Simulation summary

* HfFe4Al8 (I4/mmm, tetragonal): DFT (r2SCAN) net spin moment 0.48 μB per atom
* Ti5Fe2GeC5 (P4/mmm, tetragonal): DFT (r2SCAN) net spin moment 0.00 μB per atom
* SbSe3 (I4/mmm, tetragonal): r²SCAN+rVV10 net spin moment 0.00 μB per atom
* CuNbCO5 (C2/c): r²SCAN+rVV10 net spin moment 0.03 μB per atom
* Fe13Co2Rh5 (I4/mmm, tetragonal): DFT (r2SCAN) net spin moment 2.33 μB per atom
* hexagonal YMnO3 (P63cm, hexagonal): r²SCAN+U (remark: the magnetic order is undecided) net spin moment 0.27 μB per atom; vs lab value: YMnO3 (hexagonal, P63cm): saturation moment per atom 0.04 μB (in a saturating field, average per Mn over oxygen-deficient strained film on Al2O3 with coexisting ferromagnetic and antiferromagnetic regions, SQUID magnetometry)
* Nd2MnTiO6 (P21/c, monoclinic): DFT (r2SCAN) (remark: 4f moments left out) net spin moment 0.00 μB per atom
* CoZn2In (Pmmm, orthorhombic): DFT (r2SCAN) net spin moment 0.00 μB per atom
* Rh2Si2Se (P63/mmc, hexagonal): r²SCAN+rVV10 net spin moment 0.00 μB per atom
* LiNbO3-type MnTiO3: DFT (r2SCAN) net spin moment 0.00 μB per atom
* Co3Ni4Pt (Amm2, orthorhombic): DFT (r2SCAN) net spin moment 1.18 μB per atom
* Co2Be (I4/mcm): DFT-PBEsol net spin moment 0.83 μB per atom